Simulation summary

Compound, Symmetry, Case, Functional, dNN(Ta–S) at q = +3 [Å], "Ta displacement from the ideal lattice site, charge state +3 [Å]"
galena (lead monosulfide), No. 225, Ta_{Pb}, HSE06, 2.45, 0.00